Computed values

Crystal & Space group & System & Theory & Solution energy of Si on the N site [eV] & Heat of solution of silicon on the nitrogen sublattice at the solubility limit [eV] & Volume change per Si atom substituting for N [Å3] \\
\hline
delta′-niobium mononitride & P6$_{3}$/mmc & dilute solid solution of silicon & DFT-PBEsol & 3.86 & 4.77 & 11.7 \\